## c-In2O3, nearest-neighbor Zn_In–N_O pair, charge +3, spin 1/2, on the In site with 6 O at a mean 2.19 Å, about C1 symmetry, nucleus: In with 6 O at 2.12 to 2.31 Å, 3.39 Å from the atom with the most spin
PBEsol on HSE06 geometries results
quadrupole coupling eQVzz/h of ¹¹⁵In: 169 MHz
net spin on the atom (in its Voronoi cell): 0.009 electrons